Relaxed structures from a DFT study of Ge on Ga's site at the Ga core of the perfect 60° dislocation in GaAs (F-43m)

They can include metastable forms and reference structures, such as a clean host or a free molecule. Learned potentials proposed many of the starting structures, and made any amorphous part.

The defect in the dipole's cell (As288Ga287Ge, charge -1), relaxed in r2SCAN:
576
Lattice="18.9511 -19.7375 -0.8986 22.6495 19.7375 0.508 0 0 16.0337" pbc="T T T"
As 24.781 -0.434 -0.202
Ga 27.022 0.43 -0.23
As 23.009 -3.712 0.018
Ga 18.336 -2.881 0.002
Ga 25.312 -2.864 0.022
Ga 23.176 -6.172 0.144
As 16.1 -3.755 0.088
As 20.652 -16.856 0.204
Ga 23.03 -16.022 0.204
As 23.192 -13.555 0.235
As 25.608 -10.269 0.232
Ga 20.924 -9.453 0.222
As 20.87 -6.994 0.164
As 27.959 -6.908 0.21
Ga 16.266 -6.196 0.224
As 30.34 -3.408 0.187
Ga 16.133 -16.036 0.257
As 16.276 -13.583 0.321
Ga 25.556 -12.76 0.252
Ga 18.578 -12.741 0.262
As 18.621 -10.287 0.265
Ga 27.955 -9.426 0.273
Ga 30.3 -5.962 0.275
Ga 14.067 -9.483 0.384
As 14.011 -7.061 0.389
Ga 11.647 -3.021 0.415
As 11.141 -0.646 0.385
As 11.784 -10.29 0.51
Ga 32.891 -2.718 0.471
Ga 9.474 -6.371 0.62
As 33.604 -0.304 0.635
As 7.161 -7.048 0.726
As 9.473 -3.987 0.743
As 40.449 -0.437 0.65
Ga 35.982 0.436 0.654
As 36.48 2.863 0.814
Ga 5.174 -2.855 0.874
Ga 1.214 0.444 1.041
Ga 32.105 3.973 0.976
Ga 34.438 7.042 0.952
As 5.716 -0.438 1.07
Ga 8.141 0.332 1.066
Ga 30.213 0.896 1.063
As 8.826 2.746 1.138
As 32.127 6.362 1.059
Ga 29.81 10.281 1.169
As 29.835 3.265 1.28
Ga 11.36 3.454 1.269
As 11.316 6.006 1.254
Ga 13.652 6.928 1.332
Ga 27.544 7.103 1.28
As 13.657 9.45 1.277
As 27.511 9.519 1.28
Ga 16.003 10.273 1.349
As 16.065 12.76 1.345
Ga 25.331 13.594 1.343
Ga 25.452 3.734 1.427
As 18.405 6.152 1.417
As 25.307 6.186 1.375
Ga 20.713 6.981 1.416
As 20.67 9.443 1.381
Ga 22.975 10.281 1.36
As 23.028 12.739 1.38
Ga 18.426 13.557 1.391
As 18.628 16.02 1.444
As 25.506 16.046 1.416
As 14.447 -0.544 1.549
As 16.253 2.835 1.472
As 23.209 2.862 1.532
Ga 18.557 3.686 1.506
Ga 21.003 16.865 1.457
Ga 16.676 0.386 1.677
As 21.352 -0.441 1.77
As 28.275 -0.307 1.84
Ga 23.607 0.42 1.765
As 19.516 -3.72 2.029
Ga 21.792 -2.882 1.992
As 26.603 -3.642 2.067
Ga 14.933 -2.931 2.074
Ga 28.933 -2.703 2.102
As 17.208 -16.882 2.25
Ga 19.542 -16.021 2.217
Ga 22.04 -12.731 2.239
As 22.092 -10.266 2.229
Ga 24.423 -9.447 2.226
As 17.416 -7.021 2.228
As 24.388 -6.973 2.163
Ga 19.694 -6.175 2.161
Ga 26.713 -6.119 2.187
As 19.71 -13.562 2.259
Ga 15.162 -12.75 2.338
As 29.118 -10.312 2.295
Ga 17.474 -9.469 2.275
As 31.474 -6.878 2.305
As 15.19 -10.311 2.372
Ga 12.87 -6.268 2.411
Ga 33.853 -6.118 2.441
As 12.751 -3.855 2.399
Ga 10.636 -9.524 2.538
As 34.017 -3.636 2.481
Ge 32.335 0.717 2.525
As 10.613 -7.125 2.597
Ga 36.455 -2.864 2.552
As 37.005 -0.438 2.658
Ga 39.377 0.419 2.665
Ga 6.075 -6.207 2.756
Ga 8.465 -3.094 2.79
Ga 35.442 3.745 2.831
As 6.162 -3.775 2.853
As 33.128 3.028 2.936
As 35.516 6.179 2.931
As 2.283 -0.413 3.04
As 9.056 -0.727 3.092
Ga 4.659 0.438 3.073
As 5.21 2.867 3.104
Ga 7.657 3.623 3.137
Ga 30.98 7.112 3.092
As 7.762 6.116 3.163
Ga 10.14 6.896 3.236
As 30.962 9.516 3.15
As 12.67 2.707 3.313
Ga 28.717 3.966 3.282
As 28.686 6.366 3.285
Ga 12.487 10.329 3.259
Ga 26.387 10.319 3.3
As 26.423 12.753 3.335
Ga 13.15 0.235 3.432
Ga 14.99 3.638 3.432
As 14.879 6.125 3.361
As 21.88 6.16 3.43
Ga 17.208 6.967 3.406
Ga 24.16 7.004 3.381
As 17.18 9.444 3.363
As 24.111 9.456 3.359
Ga 19.511 10.262 3.385
As 19.574 12.728 3.393
Ga 21.904 13.563 3.393
Ga 24.438 16.892 3.437
As 19.765 2.857 3.539
As 26.573 2.932 3.468
Ga 22.041 3.703 3.518
As 22.104 16.022 3.452
As 17.894 -0.447 3.732
Ga 20.154 0.409 3.732
As 24.822 -0.416 3.81
Ga 27.048 0.52 3.752
As 23.016 -3.703 4.026
Ga 18.335 -2.882 4.012
Ga 25.321 -2.853 4.027
As 16.099 -3.758 4.096
As 20.651 -16.856 4.213
Ga 23.03 -16.022 4.212
As 23.191 -13.555 4.243
As 25.607 -10.27 4.24
Ga 20.925 -9.451 4.23
As 20.873 -6.991 4.173
As 27.955 -6.912 4.214
Ga 16.264 -6.199 4.232
Ga 23.18 -6.166 4.151
As 30.32 -3.422 4.18
Ga 16.115 -16.038 4.261
As 16.268 -13.584 4.328
Ga 25.555 -12.761 4.26
Ga 18.573 -12.742 4.269
As 18.62 -10.286 4.273
Ga 27.953 -9.43 4.28
Ga 30.296 -5.975 4.276
Ga 14.063 -9.49 4.391
As 14.009 -7.066 4.397
Ga 11.648 -3.021 4.424
As 11.143 -0.646 4.395
As 11.78 -10.301 4.516
Ga 32.846 -2.718 4.451
Ga 9.475 -6.371 4.63
As 33.425 -0.266 4.559
Ga 35.882 0.452 4.629
As 7.162 -7.05 4.737
As 40.446 -0.439 4.658
As 9.473 -3.988 4.752
As 36.448 2.866 4.828
Ga 5.176 -2.856 4.883
Ga 1.213 0.445 5.049
Ga 32.116 3.936 5.008
Ga 34.435 7.027 4.961
As 5.721 -0.44 5.077
Ga 8.144 0.331 5.074
As 8.827 2.746 5.147
As 32.126 6.333 5.059
As 29.87 3.139 5.23
Ga 29.813 10.278 5.18
Ga 11.36 3.454 5.277
As 11.316 6.006 5.261
Ga 13.652 6.928 5.34
Ga 27.545 7.109 5.302
As 13.657 9.45 5.284
As 27.512 9.522 5.297
As 18.406 6.151 5.427
As 25.305 6.195 5.392
Ga 20.713 6.98 5.429
As 20.67 9.442 5.391
Ga 16.002 10.275 5.356
Ga 22.975 10.279 5.37
As 23.03 12.736 5.389
As 16.065 12.763 5.35
Ga 18.427 13.557 5.397
Ga 25.332 13.592 5.357
As 18.627 16.02 5.449
As 25.509 16.043 5.426
As 16.254 2.835 5.482
As 23.202 2.863 5.547
Ga 18.558 3.685 5.517
Ga 25.436 3.747 5.463
Ga 21.002 16.863 5.464
As 14.446 -0.545 5.559
Ga 16.675 0.385 5.688
As 21.36 -0.439 5.778
As 28.253 -0.357 5.813
Ga 23.617 0.422 5.768
As 19.519 -3.717 6.038
Ga 21.796 -2.88 6.002
As 26.604 -3.65 6.076
Ga 14.933 -2.932 6.083
Ga 28.952 -2.761 6.131
Ga 30.239 0.91 6.059
Ga 19.533 -16.022 6.221
Ga 22.037 -12.732 6.247
As 22.091 -10.267 6.236
Ga 24.422 -9.448 6.234
As 17.419 -7.016 6.236
As 24.388 -6.973 6.171
Ga 19.697 -6.171 6.169
Ga 26.715 -6.128 6.196
As 17.194 -16.883 6.253
As 19.706 -13.563 6.266
Ga 15.173 -12.735 6.35
As 29.119 -10.311 6.303
Ga 17.479 -9.462 6.283
As 31.474 -6.876 6.31
As 15.195 -10.3 6.381
Ga 12.869 -6.272 6.419
Ga 33.85 -6.102 6.438
As 12.751 -3.858 6.407
Ga 10.636 -9.531 6.546
As 34.007 -3.609 6.467
As 10.613 -7.131 6.605
Ga 36.448 -2.856 6.551
As 36.948 -0.423 6.634
Ga 39.345 0.422 6.652
Ga 32.554 0.724 6.706
Ga 6.075 -6.21 6.766
Ga 8.464 -3.096 6.799
As 6.162 -3.777 6.863
Ga 35.45 3.781 6.86
As 35.532 6.205 6.947
As 2.292 -0.413 7.041
As 33.163 3.073 6.982
As 9.053 -0.728 7.102
Ga 4.665 0.439 7.078
As 5.212 2.868 7.111
Ga 7.658 3.624 7.145
Ga 30.995 7.094 7.101
As 7.762 6.116 7.17
Ga 10.141 6.897 7.244
As 30.965 9.501 7.156
As 12.669 2.706 7.321
Ga 28.761 3.913 7.269
As 28.708 6.32 7.277
Ga 12.488 10.33 7.266
Ga 26.39 10.313 7.319
As 26.424 12.748 7.349
Ga 13.147 0.234 7.44
Ga 14.989 3.637 7.441
As 14.878 6.124 7.369
As 21.881 6.159 7.442
Ga 17.207 6.965 7.414
Ga 24.161 7.007 7.399
As 17.18 9.442 7.369
As 24.111 9.457 7.373
Ga 19.51 10.262 7.392
As 19.574 12.727 7.399
Ga 21.903 13.562 7.4
Ga 24.439 16.894 7.442
As 26.596 2.916 7.474
Ga 22.042 3.702 7.537
As 22.106 16.02 7.456
As 19.766 2.858 7.551
As 17.9 -0.445 7.741
Ga 20.162 0.41 7.743
As 24.826 -0.429 7.817
Ga 27.05 0.5 7.779
As 23.018 -3.705 8.036
Ga 18.336 -2.88 8.02
Ga 25.327 -2.866 8.042
As 16.1 -3.756 8.105
As 20.649 -16.855 8.215
Ga 23.029 -16.022 8.217
As 23.191 -13.555 8.25
As 25.608 -10.27 8.248
Ga 20.926 -9.451 8.239
As 20.874 -6.99 8.181
As 27.959 -6.914 8.225
Ga 16.265 -6.197 8.241
Ga 23.181 -6.168 8.161
As 30.34 -3.429 8.205
Ga 16.117 -16.038 8.275
As 16.272 -13.584 8.339
Ga 25.555 -12.761 8.268
Ga 18.575 -12.741 8.279
As 18.621 -10.286 8.282
Ga 27.954 -9.431 8.289
Ga 30.302 -5.982 8.287
Ga 14.064 -9.487 8.402
As 14.01 -7.064 8.406
Ga 11.646 -3.024 8.432
As 11.141 -0.649 8.404
As 11.781 -10.297 8.528
Ga 32.885 -2.734 8.481
Ga 9.473 -6.376 8.637
As 40.45 -0.437 8.636
As 7.162 -7.059 8.743
As 33.519 -0.316 8.665
Ga 35.927 0.441 8.67
As 9.472 -3.992 8.76
As 36.455 2.867 8.845
Ga 5.174 -2.854 8.891
Ga 1.214 0.446 9.041
Ga 32.13 3.947 9.039
Ga 34.436 7.032 8.978
As 5.718 -0.438 9.086
Ga 8.142 0.332 9.084
As 32.126 6.341 9.085
As 8.826 2.746 9.155
Ga 29.814 10.267 9.187
As 29.893 3.11 9.258
Ga 11.359 3.454 9.286
As 11.316 6.006 9.27
Ga 13.651 6.928 9.348
Ga 27.569 7.057 9.313
As 13.656 9.45 9.292
As 27.522 9.484 9.302
As 16.064 12.764 9.346
As 18.403 6.153 9.435
As 25.315 6.182 9.399
Ga 20.71 6.982 9.437
As 20.667 9.444 9.4
Ga 16.002 10.276 9.358
Ga 22.971 10.281 9.381
As 23.027 12.739 9.398
Ga 18.425 13.558 9.4
Ga 25.328 13.599 9.362
As 18.629 16.022 9.444
As 25.505 16.049 9.434
As 16.251 2.835 9.49
Ga 18.555 3.686 9.526
Ga 25.464 3.734 9.484
Ga 21.003 16.865 9.465
As 14.445 -0.545 9.566
As 23.221 2.859 9.556
Ga 16.673 0.385 9.694
As 21.372 -0.438 9.787
As 28.285 -0.355 9.834
Ga 23.636 0.419 9.788
As 19.521 -3.716 10.046
Ga 21.798 -2.88 10.012
As 26.61 -3.651 10.09
Ga 14.932 -2.932 10.091
Ga 28.96 -2.762 10.149
Ga 30.297 0.881 10.116
Ga 19.542 -16.019 10.229
As 22.094 -10.265 10.245
Ga 24.424 -9.448 10.243
As 17.419 -7.015 10.245
As 24.39 -6.973 10.181
Ga 19.697 -6.17 10.178
Ga 26.718 -6.128 10.207
As 17.21 -16.88 10.261
As 19.712 -13.561 10.274
Ga 22.041 -12.73 10.255
As 29.118 -10.313 10.313
Ga 17.48 -9.461 10.292
As 31.476 -6.882 10.323
Ga 15.175 -12.734 10.36
As 15.197 -10.299 10.39
Ga 12.868 -6.271 10.429
Ga 33.859 -6.129 10.448
As 12.75 -3.857 10.416
As 34.035 -3.654 10.478
Ga 10.634 -9.531 10.557
As 10.612 -7.13 10.615
Ga 36.47 -2.866 10.558
As 37.044 -0.443 10.629
Ga 39.401 0.421 10.652
Ga 32.619 0.71 10.748
Ga 6.074 -6.209 10.77
Ga 8.464 -3.095 10.806
As 6.161 -3.776 10.869
Ga 35.45 3.781 10.877
As 2.279 -0.409 11.048
As 33.164 3.075 11.015
As 35.535 6.204 10.961
As 9.053 -0.728 11.11
Ga 4.656 0.44 11.085
As 5.208 2.868 11.118
Ga 30.99 7.097 11.123
Ga 7.656 3.623 11.153
As 7.761 6.116 11.178
As 30.962 9.503 11.169
As 12.668 2.707 11.329
As 28.723 6.273 11.299
Ga 10.14 6.896 11.253
Ga 12.487 10.327 11.276
Ga 26.389 10.316 11.307
As 26.422 12.751 11.347
Ga 13.148 0.235 11.448
Ga 14.988 3.639 11.449
Ga 28.81 3.848 11.356
As 14.877 6.126 11.378
As 21.881 6.158 11.446
Ga 17.205 6.97 11.422
Ga 24.163 7 11.404
As 17.176 9.449 11.377
As 24.111 9.454 11.376
Ga 19.507 10.266 11.4
As 19.57 12.732 11.406
Ga 21.899 13.568 11.408
As 26.614 2.901 11.495
Ga 22.047 3.701 11.54
As 22.1 16.026 11.464
Ga 24.435 16.897 11.451
As 19.768 2.858 11.555
As 17.896 -0.446 11.744
Ga 20.156 0.41 11.744
As 24.85 -0.426 11.833
Ga 27.092 0.486 11.824
As 23.018 -3.705 12.044
Ga 18.335 -2.881 12.027
As 16.099 -3.757 12.112
Ga 25.327 -2.865 12.056
As 20.652 -16.855 12.226
Ga 23.03 -16.022 12.227
Ga 20.927 -9.45 12.247
As 20.874 -6.99 12.189
As 27.96 -6.912 12.236
Ga 16.264 -6.198 12.249
Ga 23.181 -6.168 12.17
As 30.35 -3.424 12.218
Ga 16.127 -16.037 12.282
As 16.279 -13.582 12.346
As 23.192 -13.555 12.259
Ga 25.556 -12.76 12.277
Ga 18.58 -12.74 12.287
As 18.623 -10.285 12.29
As 25.608 -10.27 12.257
Ga 27.955 -9.429 12.298
Ga 30.304 -5.973 12.297
Ga 14.061 -9.49 12.41
As 14.009 -7.066 12.415
Ga 11.647 -3.021 12.44
As 11.141 -0.646 12.412
As 11.778 -10.303 12.537
Ga 32.914 -2.758 12.476
Ga 9.474 -6.372 12.646
As 33.675 -0.38 12.612
Ga 36.023 0.429 12.646
As 40.452 -0.435 12.663
As 7.161 -7.05 12.751
As 9.473 -3.989 12.768
Ga 5.173 -2.855 12.898
As 36.473 2.866 12.851
Ga 34.426 7.025 12.989
As 5.714 -0.438 13.093
Ga 8.139 0.331 13.091
Ga 1.214 0.446 13.061
Ga 32.087 3.923 13.068
As 32.117 6.324 13.1
As 8.825 2.746 13.163
Ga 29.81 10.278 13.193
Ga 11.358 3.454 13.294
As 11.315 6.006 13.279
Ga 27.552 7.092 13.289
As 13.656 9.451 13.303
As 27.513 9.51 13.293
As 29.899 2.99 13.359
As 18.404 6.154 13.441
As 25.313 6.177 13.402
Ga 13.651 6.929 13.358
Ga 20.712 6.982 13.443
As 20.668 9.445 13.406
Ga 16.002 10.276 13.374
Ga 22.973 10.282 13.384
As 23.026 12.741 13.404
As 16.063 12.763 13.369
Ga 18.425 13.557 13.413
Ga 25.329 13.595 13.367
As 25.504 16.047 13.44
As 16.253 2.836 13.497
Ga 18.556 3.687 13.531
Ga 25.466 3.723 13.497
As 18.631 16.02 13.463
Ga 21.004 16.867 13.479
As 14.447 -0.543 13.574
As 23.217 2.861 13.559
Ga 16.676 0.386 13.701
As 21.358 -0.441 13.785
Ga 23.615 0.418 13.78
As 28.315 -0.348 13.876
Ga 21.794 -2.881 14.017
As 19.518 -3.717 14.053
As 26.603 -3.658 14.099
Ga 14.933 -2.93 14.099
Ga 28.945 -2.741 14.146
Ga 19.544 -16.021 14.24
As 24.386 -6.978 14.189
Ga 19.696 -6.172 14.186
Ga 26.711 -6.13 14.216
As 17.212 -16.882 14.272
As 19.711 -13.563 14.284
Ga 22.04 -12.732 14.264
As 22.092 -10.268 14.254
As 29.119 -10.31 14.322
Ga 17.48 -9.461 14.299
Ga 24.421 -9.451 14.251
As 17.419 -7.015 14.253
As 31.475 -6.874 14.335
Ga 15.179 -12.734 14.365
As 15.198 -10.299 14.398
Ga 12.87 -6.268 14.436
As 12.752 -3.855 14.424
Ga 33.855 -6.116 14.471
As 34.027 -3.633 14.51
Ga 30.334 0.781 14.534
Ga 10.636 -9.523 14.563
As 10.614 -7.124 14.622
Ga 36.466 -2.863 14.574
Ga 32.694 0.638 14.589
As 37.026 -0.44 14.671
Ga 39.389 0.419 14.681
Ga 6.074 -6.207 14.779
Ga 8.463 -3.094 14.815
As 6.16 -3.774 14.877
Ga 35.447 3.781 14.877
As 33.179 3.033 15.003
As 35.541 6.204 14.964
As 9.053 -0.727 15.118
As 2.282 -0.41 15.062
Ga 4.658 0.439 15.097
As 5.21 2.867 15.129
Ga 30.977 7.115 15.118
Ga 7.656 3.624 15.162
As 7.762 6.117 15.188
As 30.963 9.518 15.175
As 12.669 2.707 15.337
Ga 28.768 3.968 15.275
As 28.685 6.364 15.288
Ga 10.14 6.897 15.262
Ga 12.487 10.332 15.286
Ga 26.389 10.314 15.316
As 14.878 6.125 15.386
Ga 17.207 6.967 15.431
Ga 24.164 7.005 15.404
As 17.18 9.445 15.387
As 24.11 9.457 15.382
Ga 19.51 10.264 15.409
As 19.572 12.73 15.417
As 26.423 12.75 15.356
Ga 21.902 13.566 15.417
Ga 13.149 0.235 15.456
As 26.623 2.888 15.494
Ga 14.989 3.638 15.457
Ga 22.042 3.7 15.543
As 21.882 6.159 15.453
As 22.102 16.025 15.476
Ga 24.436 16.895 15.461
As 19.765 2.858 15.562
As 17.898 -0.446 15.754
Ga 20.159 0.41 15.752
